Calculated properties

Formula, Space group, Case, Theory, Remark, Formation enthalpy [eV atom⁻¹]
orthorhombic PdS2, Pbca, "nanosheet, 1 monolayer", PET-OMat-S (machine-learned potential), doubtful: it includes the strain energy of another functional's geometry, -0.31
Ga2BN3, Imm2, -, DFT (LDA), -, -0.79
CaPt3P, I4mm, -, DFT-HSE06, doubtful: it includes the strain energy of another functional's geometry, -0.97
Mg2SeS5, C2/c, -, DFT-PBEsol, -, -0.52
Ta4IrCo, P4/mcc, -, DFT-PBEsol, -, -0.32
BaAuNiSn2, P4/nmm, -, DFT-PBEsol, -, -0.54
TaTiRu4Rh2Al4, I4mm, -, LAK, doubtful: it includes the strain energy of another functional's geometry, -0.88
Al3InSe4, Cm, -, r²SCAN+D3(BJ), -, -0.77
LaAu2ZnAl, I-4m2, -, DFT-r2SCAN, -, -0.71
Ba2AlSnAs, P21/m, -, vdW-DF, -, -0.91
Nb2Pt2Ag3Pd5, Cm, -, PET-MAD-S 1.6 (machine-learned potential), -, -0.29
MoWPt2, C2/m, -, TPSS, doubtful: it includes the strain energy of another functional's geometry, -0.29